First-principles data

r2SCAN meta-GGA run on InGaZnO4 (amorphous), O atom (bonded to 2 In and 2 Ga at 1.96 to 2.34 Å), defect-free, quenched sample 5 (remark: such values missed their lab check; a learned potential made the glass) finished: ¹⁷O quadrupolar coupling constant C_Q = 2.73 MHz, electric field gradient asymmetry parameter = 0.48
LAK on r2SCAN geometries run on amorphous In-Zn oxide (In:Zn = 1:3), O atom (bonded to 2 In and 2 Zn; to 3 In and 2 Zn without the defect; 2.79 Å from the defect) at an O vacancy holding one H (charge -1; as H on metal; the missing O was bonded to 3 In and 1 Zn; nearest metals In at 1.7 Å, Zn at 2.0 Å, Zn at 2.2 Å, Zn at 2.7 Å and Zn at 3.0 Å) (remark: such values missed their lab check; a learned potential made the glass; it may ionize in a larger cell; metals trap two of the electrons, and in HSE06 such forms are almost never as stable as charge +1) finished: ¹⁷O quadrupolar coupling constant C_Q = 2.69 MHz